tetragonal ordered Mg$_{0.5}$Cd$_{0.5}$Te(001) surface (space group P$\bar{4}$m2), terminated by a half layer of Cd, with Te beneath by r2SCAN+rVV10 -> surface energy 0.46 J/m2